Computed values

La3SnSb2 (lanthanum tin antimonide) [Immm, #71], neutral Sn vacancy, supercell of 30 atoms by r2SCAN meta-GGA → avg. 1NN radial relaxation around the defect (+ outward, − inward) 0.184 Å, largest atomic shift in the host crystal 0.218 Å
Ga7BAs4Sb4 [P1], neutral As-on-Sb antisite (site 2 of 4), 32-atom cell by r2SCAN meta-GGA → avg. 1NN radial relaxation around the defect (+ outward, − inward) -0.126 Å, largest atomic shift in the host crystal 0.140 Å
Si2GeSn [I212121, #24], neutral Ge vacancy, supercell of 32 atoms by DFT (PBEsol) → avg. 1NN radial relaxation around the defect (+ outward, − inward) -0.415 Å, largest atomic shift in the host crystal 1.088 Å
intermetallic Co7Ni2 [P-31m, #162], neutral Ni-on-Co antisite defect (next to 6 Co and 6 Ni), supercell of 27 atoms by r2SCAN meta-GGA → avg. 1NN radial relaxation around the defect (+ outward, − inward) 0.006 Å, largest atomic shift in the host crystal 0.007 Å
FrY2F7 (francium yttrium fluoride) [Cmmm, #65], neutral F vacancy (site 1 of 3), supercell of 30 atoms by HSE06 hybrid DFT → avg. 1NN radial relaxation around the defect (+ outward, − inward) 0.080 Å, largest atomic shift in the host crystal 0.080 Å
CaPdO3 (calcium palladium oxide) [P6322, #182], neutral Pd vacancy, supercell of 30 atoms by r2SCAN meta-GGA → avg. 1NN radial relaxation around the defect (+ outward, − inward) 0.128 Å, largest atomic shift in the host crystal 0.168 Å
intermetallic Mg4Sn3 [Immm, #71], neutral Sn-on-Mg antisite defect (next to 7 Mg and 5 Sn), supercell of 35 atoms by r2SCAN meta-GGA → avg. 1NN radial relaxation around the defect (+ outward, − inward) 0.034 Å, largest atomic shift in the host crystal 0.277 Å
La2Au4Al3Si (lanthanum gold aluminum silicide) [P-4m2, #115], neutral Au vacancy (site 1 of 3), supercell of 30 atoms by r2SCAN meta-GGA → avg. 1NN radial relaxation around the defect (+ outward, − inward) -0.021 Å, largest atomic shift in the host crystal 0.131 Å